Calculated properties

We ran MACE-MPA-0 (machine-learned potential) on ordered LiTa$_{0.5}$Nb$_{0.5}$O$_3$ in R-3 (+1.2% (0001) biaxial strain) and found that its energy relative to the unstrained cell is 2.422 meV/atom and its mean in-plane stress, positive in tension is 2.881 GPa.
When α-GeSe in Pnma (-2% biaxial strain in the (100) plane) is calculated with LDA, the energy relative to the unstrained cell is 6.364 meV/atom and the mean in-plane stress, positive in tension is -2.222 GPa.
We ran Stillinger-Weber (force field) on a free-standing 2D crystal of MoW$_2$S$_6$ (-1% equibiaxial in-plane strain) and found that its energy relative to the unstrained cell is 2.673 meV/atom and its mean in-plane stress, positive in tension is -1.558 N/m.
When β-ReCl$_4$ (uniaxial strain ε = -1% along [001]) is calculated with PBE+D3(BJ), the energy relative to the unstrained cell is 0.243 meV/atom and the uniaxial stress, positive in tension is -0.197 GPa.
We ran PBEsol on a sheet of BiSb3Se2Te4 (-0.8% uniaxial strain in its plane, at right angles to a shortest lattice vector) and found that its energy relative to the unstrained cell is 0.496 meV/atom and its uniaxial stress, positive in tension is -0.523 N/m.
We ran PET-MAD-S 1.6 (machine-learned potential) on ordered Ge$_{0.75}$Si$_{0.25}$ in R-3m (+1% (0001) biaxial strain) and found that its energy relative to the unstrained cell is 2.110 meV/atom and its mean in-plane stress, positive in tension is 1.500 GPa.
When orthorhombic tridymite (SiO$_2$) in C222$_1$ (uniaxial strain ε = +2.4% along [100]) is calculated with non-SCC DFTB (tight binding), the energy relative to the unstrained cell is 1.098 meV/atom and the uniaxial stress, positive in tension is 1.048 GPa.
We ran PET-OMAD-S (machine-learned potential) on Mo4AlC3 in P63/mmc (+3% uniaxial strain along [11-20]) and found that its energy relative to the unstrained cell is 7.200 meV/atom and its uniaxial stress, positive in tension is 6.554 GPa.